Simulation summary

the Cu monomer on Al(111) with a quarter of the first-layer atoms replaced by Pd was studied in r²SCAN+rVV10 (remark: the added element's arrangement is assumed), where its d_TS(ad–Al), shortest, lowest-barrier hop equals 2.32 angstrom, its Δz from the clean surface's topmost atom, at the saddle point of the hop with the lowest activation energy equals 1.64 angstrom and its absolute value of the Hirshfeld-projected spin moment on the adatom, easiest-hop TS equals 0.00 μ_B.